Simulation summary

LDA predicts that anti-CdCl2-type Cs2O (R-3m) (+3% biaxial strain in the (0001) plane) has a mean electronic relative permittivity of 4.621, a long-wavelength refractive index (mean over directions) of 2.150 and a lowest optical phonon at the zone centre (negative if imaginary) of 54.21 cm⁻¹.
PBEsol gives SrCuSCl (P4/nmm) (remark: doubtful) a mean electronic relative permittivity of 6.471 and a long-wavelength refractive index (mean over directions) of 2.544.
PBEsol gives Au2BaHfSe4 (I222) (remark: doubtful) a mean electronic relative permittivity of 8.641 and a long-wavelength refractive index (mean over directions) of 2.939.
PBEsol predicts that Au2Cs2HfSe4 (C222) (remark: doubtful) has a mean electronic relative permittivity of 6.579 and a long-wavelength refractive index (mean over directions) of 2.565.
PBEsol predicts that AsGa3In3P5 (P3m1) (remark: doubtful) has a mean electronic relative permittivity of 12.30 and a long-wavelength refractive index (mean over directions) of 3.508.
PBEsol gives cubic BZO (Pm-3m) (relaxed from P4/mbm) a mean electronic relative permittivity of 4.934, a long-wavelength refractive index (mean over directions) of 2.221 and a birefringence (extraordinary less ordinary index) of 0.000. Experiment gives it an electronic permittivity of 4.
LDA gives Li6MoO6 (R-3) a mean electronic relative permittivity of 3.949, a long-wavelength refractive index (mean over directions) of 1.987 and a birefringence (extraordinary less ordinary index) of -0.026.
AM05 gives Cl5Rb2Tl (I4mm) a mean electronic relative permittivity of 2.710, an onset of strong absorption (10 per μm) of 2.889 eV, a reflectance at 589 nm of 9.987 %, a refractive index at 589 nm of 1.924, an extinction coefficient at 589 nm of 0.000 and a refractive index at 193 nm of 1.961.
PBEsol predicts that NaP2TlZn2 (P-3m1) (remark: doubtful) has a mean electronic relative permittivity of 13.04 and a long-wavelength refractive index (mean over directions) of 3.611.
PBEsol gives InO3Sn (P-31m) (remark: doubtful) a mean electronic relative permittivity of 4.790 and a long-wavelength refractive index (mean over directions) of 2.189.
PBEsol predicts that HfO2Se2Zr (Pmm2) (pressure: 2.5 GPa) (remark: doubtful) has a mean electronic relative permittivity of 10.54 and a long-wavelength refractive index (mean over directions) of 3.247.
r2SCAN+D3(BJ) gives Ag2HgS2Se2Si (Fmm2) (remark: doubtful) a mean electronic relative permittivity of 7.844 and a long-wavelength refractive index (mean over directions) of 2.801.
HLE16 predicts that CaGaIrTi (F-43m) (remark: doubtful) has a mean electronic relative permittivity of 34.80 and a long-wavelength refractive index (mean over directions) of 5.899.
PBEsol gives AgAlCd2Se4 (I-42m) (remark: doubtful) a mean electronic relative permittivity of 7.744 and a long-wavelength refractive index (mean over directions) of 2.783.
PBEsol predicts that CuAu-ordered InGaP2 (P-4m2) (+2.4% biaxial strain in the (001) plane) (remark: doubtful) has a mean electronic relative permittivity of 11.90 and a long-wavelength refractive index (mean over directions) of 3.450.
r2SCAN+D3(BJ) gives Cd2O5U (C2/c) a mean electronic relative permittivity of 4.476 and a long-wavelength refractive index (mean over directions) of 2.116.
PBEsol gives BiCa4ClSe2 (I4/mmm) (remark: doubtful) a mean electronic relative permittivity of 7.118 and a long-wavelength refractive index (mean over directions) of 2.668.
PBEsol gives trisilver phosphide (Ag3P) (Pm-3m) (remark: doubtful) a mean electronic relative permittivity of 7.660 and a long-wavelength refractive index (mean over directions) of 2.768.
PBEsol predicts that Ag3AlGa2S6 (P31c) (remark: doubtful) has a mean electronic relative permittivity of 9.791 and a long-wavelength refractive index (mean over directions) of 3.129.
PBEsol gives SrLa2Te2F4 (I4/mmm) (remark: doubtful) a mean electronic relative permittivity of 6.919 and a long-wavelength refractive index (mean over directions) of 2.630.
PBEsol gives NaBiS2 (R-3m) (started as R-3m) a mean electronic relative permittivity of 8.643 and a long-wavelength refractive index (mean over directions) of 2.940.
PBEsol predicts that CaPb2S3 (I4/mmm) (remark: doubtful) has a mean electronic relative permittivity of 12.34 and a long-wavelength refractive index (mean over directions) of 3.513.
EV93 predicts that silver dithionate (AgSO3) (P21/m) has a mean electronic relative permittivity of 5.317 and a long-wavelength refractive index (mean over directions) of 2.306.
PBEsol gives Ca2Cl3Cs2FH2 (Cmme) a mean electronic relative permittivity of 2.968 and a long-wavelength refractive index (mean over directions) of 1.723.